{"formula": "triclinic Ni₂MnV₃P₆O₂₄", "sg": "P1", "xc": "r²SCAN+U", "electron effective mass mn* (density of states) [m_e]": 8.0, "conduction band effective density of states Nc at room temperature [cm^-3]": 5.7e+20, "energy distance to the next-lowest conduction band with the same spin orientation [eV]": 0.01, "E_CBM(opposite spin) − E_CBM [eV]": 0.95, "mh* [m_e]": 17, "hole DOS mass mdh [m_e]": 7.8}
{"formula": "orthorhombic LiVO₅Te", "sg": "P2₁2₁2₁", "xc": "r2SCAN", "electron effective mass mn* (density of states) [m_e]": 18, "conduction band effective density of states Nc at room temperature [cm^-3]": 2e+21, "gap to the next-higher conduction band [eV]": 0.00, "mh* [m_e]": 3.9, "hole DOS mass mdh [m_e]": 3.5, "effective valence band density of states (300 K) [cm^-3]": 1.7e+20}
{"formula": "monoclinic holmium oxysulfate", "sg": "C2/c", "xc": "r2SCAN", "electron effective mass mn* (density of states) [m_e]": 1.2, "conduction band effective density of states Nc at room temperature [cm^-3]": 3.3e+19, "gap to the next-higher conduction band [eV]": 0.37, "mh* [m_e]": 2.3, "hole DOS mass mdh [m_e]": 12, "effective valence band density of states (300 K) [cm^-3]": 1.1e+21}
{"formula": "triclinic Bi₂O₉Se₂", "sg": "P-1", "xc": "r2SCAN", "electron effective mass mn* (density of states) [m_e]": 2.7, "conduction band effective density of states Nc at room temperature [cm^-3]": 1.1e+20, "gap to the next-higher conduction band [eV]": 0.23, "mh* [m_e]": 6.6, "hole DOS mass mdh [m_e]": 5.0, "effective valence band density of states (300 K) [cm^-3]": 2.8e+20}
{"formula": "CoC2O4·4H2O", "sg": "P-1", "xc": "r²SCAN+U+rVV10", "electron effective mass mn* (density of states) [m_e]": 5.6, "conduction band effective density of states Nc at room temperature [cm^-3]": 3.3e+20, "energy distance to the next-lowest conduction band with the same spin orientation [eV]": 0.00, "hole DOS mass mdh [m_e]": 23, "effective valence band density of states (300 K) [cm^-3]": 2.8e+21, "valence-band separation Ev1 − Ev2 within the VBM spin channel [eV]": 0.00}
{"formula": "monoclinic strontium magnesium arsenide (Sr₂Mg₂As₃)", "sg": "C2/m", "xc": "r²SCAN+rVV10", "electron effective mass mn* (density of states) [m_e]": 1.1, "conduction band effective density of states Nc at room temperature [cm^-3]": 3e+19, "gap to the next-higher conduction band [eV]": 0.59, "mh* [m_e]": 0.58, "hole DOS mass mdh [m_e]": 1.0, "effective valence band density of states (300 K) [cm^-3]": 2.6e+19}
{"formula": "monoclinic thallium radium bromide (Tl₂RaBr₈)", "sg": "C2/m", "xc": "r²SCAN+rVV10", "electron effective mass mn* (density of states) [m_e]": 0.45, "conduction band effective density of states Nc at room temperature [cm^-3]": 7.5e+18, "gap to the next-higher conduction band [eV]": 0.28, "mh* [m_e]": 1.5, "hole DOS mass mdh [m_e]": 3.5, "effective valence band density of states (300 K) [cm^-3]": 1.6e+20}
{"formula": "monoclinic potassium barium plutonium oxide (KBa₂PuO₆)", "sg": "P2₁/c", "xc": "r2SCAN", "electron effective mass mn* (density of states) [m_e]": 23, "conduction band effective density of states Nc at room temperature [cm^-3]": 2.7e+21, "energy distance to the next-lowest conduction band with the same spin orientation [eV]": 0.00, "E_CBM(opposite spin) − E_CBM [eV]": 0.14, "mh* [m_e]": 7.6, "hole DOS mass mdh [m_e]": 8.3}
{"formula": "Ba2CeNbO6", "sg": "I4/m", "xc": "r²SCAN+U", "electron effective mass mn* (density of states) [m_e]": 1.5, "conduction band effective density of states Nc at room temperature [cm^-3]": 4.4e+19, "energy distance to the next-lowest conduction band with the same spin orientation [eV]": 0.22, "E_CBM(opposite spin) − E_CBM [eV]": 0.06, "hole DOS mass mdh [m_e]": 34, "effective valence band density of states (300 K) [cm^-3]": 4.9e+21}
{"formula": "C20H18N4NiO6", "sg": "P-1", "xc": "r²SCAN+rVV10", "electron effective mass mn* (density of states) [m_e]": 4.6, "conduction band effective density of states Nc at room temperature [cm^-3]": 2.5e+20, "energy distance to the next-lowest conduction band with the same spin orientation [eV]": 0.10, "E_CBM(opposite spin) − E_CBM [eV]": 0.11, "mh* [m_e]": 6.8, "hole DOS mass mdh [m_e]": 7.2}
{"formula": "orthorhombic SrCs₂Br₃Cl", "sg": "Immm", "xc": "r²SCAN+rVV10", "electron effective mass mn* (density of states) [m_e]": 0.40, "conduction band effective density of states Nc at room temperature [cm^-3]": 6.3e+18, "gap to the next-higher conduction band [eV]": 0.56, "mh* [m_e]": 5.5, "hole DOS mass mdh [m_e]": 7.5, "effective valence band density of states (300 K) [cm^-3]": 5.1e+20}
{"formula": "SrZnSbBr", "sg": "R-3m", "xc": "r²SCAN+rVV10", "electron effective mass mn* (density of states) [m_e]": 0.34, "conduction band effective density of states Nc at room temperature [cm^-3]": 5e+18, "gap to the next-higher conduction band [eV]": 1.67, "mh* [m_e]": 0.60, "hole DOS mass mdh [m_e]": 1.6, "effective valence band density of states (300 K) [cm^-3]": 5.2e+19}